Computed values

Formula	Symmetry	Case	Method	Remark	Result
AuAl2	Fm-3m	fluorite-type structure, in tension along [111], other stresses relaxed	r2SCAN	-	lateral strain in the [1$\bar{1}$0] direction at 1% elongation -0.3 %; lateral strain in the [1$\bar{1}$0] direction at 2.5% elongation -0.8 %; lateral strain in the [1$\bar{1}$0] direction at 5% elongation -1.5 %; lateral strain in the [1$\bar{1}$0] direction at 7.5% elongation -2.1 %; lateral strain in the [1$\bar{1}$0] direction at 10% elongation -2.7 %; lateral strain in the [1$\bar{1}$0] direction at 12.5% elongation -3.3 %
Ge(100)-(2×1):Br with one Br per dimer atom	-	etch step (*Ge)2(*GeBr)GeBr + HBr(g) → (*Ge)2GeBr2 + *GeHBr (HBr breaking the Ge-Ge dimer bond), 1.28 nm² cell	transition-state theory on HSE06-D3(BJ)//r²SCAN+rVV10 with a ωB97M-V cluster correction	r2SCAN+rVV10 missed its lab check on barriers	log10(r/s⁻¹) for barrier crossing per vacant site from the gas at 1 Torr and 25 °C -29.0; log10(r/s⁻¹) for barrier crossing per vacant site from the gas at 1 Torr and 250 °C -15.3; log10(r/s⁻¹) for barrier crossing per vacant site from the gas at 1 Torr and 600 °C -7.9; log base 10 of the per-second reaction rate constant of the adsorbed species at 25 °C -23.4; log base 10 of the per-second reaction rate constant of the adsorbed species at 250 °C -8.6
two-atom system of uncharged Si and Tc in free space	-	lowest electronic state found, relative to the separate atoms	scalar-relativistic MP2	not checked against measurements	interaction potential at an internuclear distance of 1.8 Å -1.577 eV; interaction potential at an internuclear distance of 2 Å -2.901 eV
Pca2_1 HfO$_2$ (001) slab in vacuum (2 cation layers)	-	polar axis c, with 1 × (OH⁻ added on the positive face and H⁺ added on the negative face) per 26 Å² cell	HSE06 on r²SCAN+rVV10 geometries	not checked against measurements	surface energy σ (mean of both faces, relative to the crystal and free H2O at 0 K) 1.1 J m-2; energy with respect to the bulk monoclinic (P21/c) phase and isolated H$_2$O at 0 K 1007.0 meV per cation; parent bulk phase energy with the monoclinic (P21/c) bulk set to zero 72.4 meV per cation